DFT results

[r2SCAN] wurtzite GaN, interstitial zinc atom (Zn_i), zero net charge: zinc–gallium separation for the 2nd to 3rd closest neighbouring gallium atoms = 2.37 Å, bond-stretching force constant between zinc and each of its 2nd to 3rd closest gallium atoms = 7.4 eV/Å², interatomic distance r between Zn and its 4th–5th closest Ga atoms = 2.58 Å, bond-stretching force constant k between Zn and its 4th through 5th closest Ga atoms = 3.4 eV/Å²